Simulation summary

crystal & system & theory & remark & energy of the final state relative to the neutral site alone and H2 in the gas [eV] \\
\hline
O vacancy close to the o-HfO2(100)/a-SiO2 heterointerface & 1.8 Å into the orthorhombic HfO2 from interface 1, total charge 0, reaction: the O vacancy + H2 → 2 H on its cations & HISS & one path at one site in one model; an end point may not be fully relaxed; the path dips below its end; not checked against measurements & -1.18 \\